Computed values

ZrSiO4 (I41/amd), F on O's site next to a vacancy of Zr, charge 0, spin 1/2, about C1 symmetry, nucleus: O with 1 Si at 1.61 Å and 2 Zr at 2.15 to 2.28 Å, 2.72 Å from the atom with the most spin | DD-PBE0 on HSE06 geometries (remark: this charge is never the stable one; the sign means little, as η is near 1) | ¹⁷O quadrupolar coupling constant CQ: -2.71 MHz
reaction N2H4* + Cl* → NH2NH* + HCl* on Mo(110) precovered with 5.3 Cl per nm², A = 1.12 nm² | harmonic transition-state theory on RPBE//rev-vdW-DF2 (remark: the layer rearranges into a higher form than its reference, and a lower one may exist) | log10(kf/s⁻¹) at 200 °C, per site at unit coverages: 4.1 | log10(kf/s⁻¹) at 300 °C, per site at unit coverages: 5.8 | log10(kf/s⁻¹) at 400 °C, per site at unit coverages: 7.1
CH3CH(CH3)OH(a) → CH3CH(CH2)OH(a) + H(a) on the Rh(111) surface with a preadsorbed chlorine density of 6.0 atoms/nm², A = 1.01 nm² | RPBE//rev-vdW-DF2 (remark: the reactant is unbound in this method, so this means little) | activation barrier relative to the adsorbed reactant: 1.17 eV
gas-phase ligand transfer Mo(N(CH3)2)4 + Al(CH3)3 -> Mo(N(CH3)2)3(CH3) + Al(N(CH3)2)(CH3)2 | ωB97X-D3(BJ) | ΔS‡ (298 K, 1 bar, singlet path, vs. separated reactants): -180.4 J/(mol K) | ΔZPE‡ (singlet, relative to separated reactants): 8.0 kJ/mol
the reaction Co(CO)(NO)* → Co(NO)* + CO* on Al/Co-terminated CoAl(110) precovered with 11.0 O per nm², 0.91 nm² cell | optB88-vdW//rev-vdW-DF2 (remark: this method puts whole depositions too far uphill; the surface itself rearranges; the layer rearranges into a higher form than its reference, and a lower one may exist) | surface reaction energy ΔE, each adsorbate in its own cell: -0.47 eV
(0001)-oriented wurtzite Al0.67Sc0.33N between shorted (111)-oriented platinum electrodes, film 8 cation layers thick, zigzag-chain ordering of the rarer cation, fcc Pt coherently strained to the film, abrupt monodomain model, top electrode's interface-facing metal layer fully substituted by Al, P pointing toward the bottom interface | PBEsol on r²SCAN+rVV10 geometries (remark: the same calculation in HSE06 missed its lab check; an electrode reconstructed) | electron Schottky barrier height with polarization pointing away from the interface: 1.80 eV | n-type SBH (polarization into the interface): 1.86 eV | Schottky barrier for holes ΦBp (P away from the contact): 1.05 eV | hole Schottky barrier height with polarization pointing toward the interface: 0.99 eV
β-Si3N4(0001) with 6.0 NH2/nm² and 6.0 NH/nm², band of the Si-N stretch of NH2 bonded to Si (mixed with the motion of the slab's own bonds; one mode per cell) at the reacting site before the step N-H* + B2H6 → N-B2H5* + H2, simulation cell of 1.5 nm² | r²SCAN+rVV10 | average bond length for the stretching mode: 1.728 angstrom | Cartesian interatomic force constant along the bond: 20.2 eV/Å² | proportion of the band due to the named motion: 79 %
lanthanum substituting for aluminum at the 180-degree domain wall on (10-10) in wurtzite AlN, IDB* boundary (zigzag), defect carrying charge 0, sheet density of one defect per 185 Å² | r²SCAN+rVV10 (remark: not checked against measurements; a deeper place may be missing) | energy of attraction between the defect and the domain wall (negative if they repel): 0.071 eV
InGaZnO4 (P2/m), Si on Ga's site next to interstitial F, with its cations ordered, net spin 2 μB at charge +2 and 1 μB at charge +1 | HISS (remark: the same atoms are lower as another defect; the pair isn't bound at some charges) | configuration coordinate displacement ΔQ for the +2/+1 transition: 3.51 amu^½ Å | largest single-atom relaxation between charge states +2 and +1: 0.24 angstrom
monoclinic ZrO2(010) slab contacted on both sides by TiN(001), with a surplus of 5.5 O atoms nm⁻², O atom (bonded to 1 B at 1.35 Å, 1 Zr at 1.97 Å and 1 Ti at 2.13 Å; bonded to the added B; 1.7 Å into the monoclinic ZrO2(010) from the electrode's outer plane) at interstitial B (1.2 Å outside the electrode's outer plane) in a stack | r²SCAN ΔSCF (remark: atoms' shifts narrowly missed their lab check; one small model of the interface; includes a wider rearrangement of the stack; the oxide's binding energies are probably too high) | Fermi-level-referenced O 1s binding energy (calibrated with one measured line): 531.68 eV
amorphous In-Ga-Zn-O (In:Ga:Zn = 1:4:1), Ga atom (bonded to 4 O; 2.56 Å from the defect) at interstitial H (charge -1; as H on metal; nearest metals In at 1.7 Å, Ga at 2.6 Å, In at 2.7 Å, Ga at 2.8 Å and Zn at 2.8 Å) | r2SCAN meta-GGA (remark: such values missed their lab check; a learned potential made the glass; usually not the lowest form at this charge) | C_Q(⁷¹Ga): -8.1 MHz | quadrupole asymmetry parameter η: 0.16
ordered Hf0.5Zr0.5O2 (No. 7), F atom occupying an O lattice site paired with an Y atom occupying a Zr lattice site, polar orthorhombic phase, Hf and Zr in alternate (001) planes, charge -1, spin 1/2, on the O site with 1 Hf and 2 Zr at a mean 2.11 Å, about C1 symmetry, nucleus: Y with 7 O at 2.14 to 3.05 Å and 1 F at 2.34 Å, part of the defect, 4.01 Å from the atom with the most spin | DD-PBE0 on HSE06 geometries (remark: hardly checked against measurements for such a metal; this charge is never the stable one; the isotropic part lacks core polarization) | ⁸⁹Y isotropic hyperfine coupling constant: 0.12 MHz | ⁸⁹Y uniaxial hyperfine constant (A∥ − a_iso)/2: -0.04 MHz